DFT results

(210) thallium fluoride surface in Pbcm | r2SCAN+rVV10 | specific surface energy 0.27 J m-2
(331) KBaAs surface in F-43m | r2SCAN+rVV10 (remark: may be polar) | specific surface energy 0.46 J m-2
(221) LaPt3B surface in Pm-3m | r2SCAN+rVV10 (remark: perhaps lowered by a distortion) | specific surface energy 1.08 J m-2
(113) Ba3Rh7B6 surface in F222 | r2SCAN | specific surface energy 1.14 J m-2
(001) CsFe2P2 surface in I4/mmm, different surface termination, without spin polarization | PBE | specific surface energy 0.58 J m-2
(10-11) CsLuTe2 surface in P-3m1 | r2SCAN+rVV10 | specific surface energy 0.42 J m-2
(211) dimolybdenum nitride surface in I4_1/amd | r2SCAN+rVV10 | specific surface energy 2.77 J m-2
(100) La2MgNi2 surface in P4/mbm, non-spin-polarized | r2SCAN (remark: perhaps lowered by a distortion) | specific surface energy 0.97 J m-2
(110) KRaAs surface in F-43m | r2SCAN+rVV10 | specific surface energy 0.47 J m-2
(10-11) CeAsH surface in P6_3/mmc | r2SCAN+rVV10 | specific surface energy 1.33 J m-2
(111) CeRe2 surface in Fd-3m | PBE | specific surface energy 1.83 J m-2
(10-12) BaTh2Si6 surface in P6/mmm | r2SCAN+rVV10 | specific surface energy 0.92 J m-2
(11-20) Ti2Fe3OsSi2 surface in R3m, non-spin-polarized | r2SCAN | specific surface energy 2.90 J m-2
(210) ZrAu5Al2 surface in P4/mmm | r2SCAN | specific surface energy 1.05 J m-2
(001) KLa5In2N2 surface in Pmma, differently terminated | PBE | specific surface energy 0.38 J m-2
AgCd3Te4 in P-43m, (210) surface | PBE | specific surface energy 0.21 J m-2